{"compound": "COS", "space_group": "R3m", "system": "+1% biaxial strain in the (10-10) plane", "method": "HSE06+D3", "calculated minimum direct energy gap [eV]": 6.397}
{"compound": "rhombohedral InSbF6", "space_group": "R-3", "method": "AM05", "calculated minimum direct energy gap [eV]": 3.683}